| crystal | case | theory | remark | result |
|---|---|---|---|---|
| low-density non-crystalline InGaZnO4 (mass density 5.24 g/cm³) | metal with a share of the trapped electrons at an O vacancy (charge 0) | r2SCAN | such values missed their lab check; a learned potential made the glass; some sites aren't minima in HSE06; some sites include a lasting rearrangement of the glass | magnitude of the ⁷¹Ga quadrupole coupling constant C_Q, averaged over 24 sites where the metal is Ga 20.3 MHz; ⁷¹Ga nuclear quadrupole coupling constant C_Q (smallest absolute value, 24 sites with Ga in that position) 9.5 MHz; highest gallium-71 quadrupolar coupling magnitude C_Q across 24 sites where the atom is gallium 36.5 MHz; 1σ scatter in the magnitude of C_Q(⁷¹Ga) over 24 sites occupied by Ga 7.4 MHz |
| O vacancy with 2 Al occupying the place of 2 neighboring Hf in the interfacial region of amorphous HfO2 on amorphous In3GaZn2O8 | depth in a-HfO2 = 0.1 Å, relative to interface 1 | HISS | one site in one model; a nearby site is lower; a lower state of another sort isn't counted; includes a wider rearrangement of the stack; the same calculation in HSE06 missed its lab check | Fermi level above the amorphous In3GaZn2O8 VBM at which charge states +2 and 0 have equal formation energy 1.26 eV |
| clean (111) surface of copper | reaction Ru(dmbd)(CO)3 → Ru(dmbd)(CO)2* + CO* (Ru(dmbd)(CO)3 = tricarbonyl(2,3-dimethylbutadiene)ruthenium) at a full inhibitor layer of pyridine (bound by pyridine → C5H4N* + ½ H2; 4.7 per nm²), 1.48 nm² surface unit cell, gas-phase pressure of 10 Pa | transition-state theory on rev-vdW-DF2//r²SCAN+rVV10 | not checked against measurements; from a constrained structure, not a true saddle; the final products' energy is unknown; with estimated vibrations | log10 of the net rate per site in s⁻¹ at 150 °C, for this reaction in the absence of competing ones -41.4; log10 of the net rate per site in s⁻¹ at 250 °C, for this reaction in the absence of competing ones -34.2; log10 of the net rate per site in s⁻¹ at 350 °C, for this reaction in the absence of competing ones -29.2 |
| Si(111), with one H on each top Si atom | etch step (*Si)SiH2Cl + HF(g) + H2O(g) → *SiH + H2O(g) + SiH2ClF(g) (HF breaking the last Si-Si back bond, with H2O as the proton's relay), 1.15 nm² cell | r²SCAN+rVV10 | - | zero-point energy correction to the barrier relative to the adsorbed reactant 0.04 eV; transition-state ZPVE relative to that of the separated reactants 0.19 eV; vibrational zero-point term in the energy of co-adsorption of both unreacted molecules 0.14 eV; ZPVE term in ΔE_r (sep. reactants → sep. products) 0.02 eV |